{"formula": "amorphous InGaZnO4", "case": "O atom (bonded to 1 In, 1 Ga and 1 Zn at 1.83 to 2.12 Å), defect-free, quenched sample 1", "xc": "LAK on r2SCAN geometries", "remark": "such values missed their lab check; a learned potential made the glass", "quadrupole coupling C_Q of ¹⁷O [MHz]": 4.62}